{"compound": "CsTcF6", "space_group": "Fm-3m, no. 225", "method": "DFT-r2SCAN", "near-Fermi-level density of states (DOS, window half-width ≈ 0.2 eV) [states/eV per atom]": 2.089}
{"compound": "KInC2O6", "space_group": "R-3, no. 148", "method": "DFT-PBEsol", "stiffness matrix element C33 [GPa]": 51.44, "stiffness matrix element C44 [GPa]": 18.37, "νH": 0.300, "polycrystalline longitudinal sound velocity [km s⁻¹]": 4.936, "transverse sound velocity vt of the polycrystalline aggregate [km s⁻¹]": 2.640, "Debye temperature (elastic) [K]": 371.6}
{"compound": "SrIrZn", "space_group": "Imma", "method": "PET-OMat-S (machine-learned potential)", "incompressibility [GPa]": 85}
{"compound": "zinc blende ZnSe", "system": "[110] axis strained by +2.25%, remaining dimensions unchanged", "lab value": "unstrained ZnSe (F-43m): electronic permittivity = 6, refractive index = 2.43 (IR window material)", "method": "LDA+U", "min. optical phonon freq. at Γ (imag. as negative) [cm⁻¹]": 209.4, "average high-frequency dielectric constant": 7.025, "zero-frequency electronic refractive index (directional average)": 2.651}
{"compound": "Rb2HfCl2I4", "space_group": "C2/m", "method": "DFT-r2SCAN", "atomic volume [Å³/atom]": 39}
{"compound": "Sr2Cd3O5", "space_group": "Cmmm, no. 65", "method": "DFT-HSE06", "remark": "doubtful", "calculated lowest direct band-gap energy E_dir [eV]": 1.882}
{"compound": "Nb10CoRh", "space_group": "C2/m, no. 12", "method": "DFT-PBEsol", "transverse sound velocity vt of the polycrystalline aggregate [km s⁻¹]": 2.590, "Debye temperature (elastic) [K]": 341.0}
{"compound": "In3GaAl2P6", "space_group": "Pmm2, no. 25", "method": "PET-OMAD-S (machine-learned potential)", "remark": "without LO-TO splitting", "highest Γ-point phonon frequency [cm⁻¹]": 414}